| crystal | space group | case | functional | remark | result | expt. |
|---|---|---|---|---|---|---|
| Zn2SiO4 | I-42m | - | DFT (PBEsol) | - | elastic Debye temperature θD 417.3 K | Zn2SiO4 (willemite, R-3): Debye temperature 815 K (298 K, calorimetric, effective value from heat capacity at room temperature) |
| Ca₂PtGe₂ | C2/m, monoclinic | - | HISS | - | electronic DOS in a window of about ±0.4 eV centered on the Fermi energy 0.300 states/eV per atom | - |
| ZnIn6GeN8 | Pm | neutral In vacancy (site 6 of 6), 32-atom cell | HSE06 hybrid DFT | - | calculated widest gap in the density of states around EF 1.105 eV; calculated highest occupied to lowest unoccupied eigenvalue gap 1.105 eV; net μ_spin per cell 3 μ_B; maximum local spin moment 0.681 μ_B | - |
| W₃Mo | C2/m, monoclinic | substitutional Pb on the Mo site, site fraction 1/8 | r2SCAN+SOC | doubtful: it includes the strain energy of another functional's geometry | ΔE_sub 2.86 eV | - |